Computed values

At the DFT (PBEsol) level, Ge2Si2C [Cm, #8] shows a near-Fermi-level density of states (DOS, window half-width ≈ 0.4 eV) of 0.073 states/eV per atom.